First-principles data

Sr replacing Ga (Sr_Ga) in wurtzite gallium nitride [P63mc, No. 186] (charge +1, spin 1, about Cs symmetry, nucleus: Ga with 4 N at 1.93 to 1.95 Å, 4.64 Å from the atom with the most spin, mean of 2 alike) was studied in DD-PBE0 on HSE06 geometries, where its ⁶⁹Ga quadrupolar coupling constant CQ equals -5.81 MHz and its net spin within the atom's Voronoi cell equals 0.004 electrons.